At the DFT-r2SCAN level, the (130) surface of LuNO4 (I-4, #82) (remark: perhaps lowered by a distortion) shows a γ_surf of 0.34 J/m2. According to r²SCAN+rVV10, Na3SbTe3 (R3c, #161) has a pressure coefficient of the mean refractive index of 118.42 10⁻³ per GPa, a maximum stress-optic constant C of 169.2 per TPa, a maximum acousto-optical figure of merit n⁶p²/(ρv³) for longitudinal sound waves of 1798.61 10⁻¹⁵ s³/kg and a maximum Brillouin figure of merit n⁷p²/(ρv) of 3368 10⁻⁹ m² s/kg.